HISS predicts that F1 H3 K4 [#139] has a computed band gap of 5.29 eV.
HSE06 predicts that Ag1 F6 Ga1 Sn1 [#143] (+1.5% biaxial strain in the (0001) plane) has a computed band gap of 5.00 eV.
LDA predicts that Na2BiInSe4 [P2/m] has a computed band gap of 0.45 eV.
r2SCAN-L gives Ru5 W3 [#187] a computed band gap of 0.00 eV.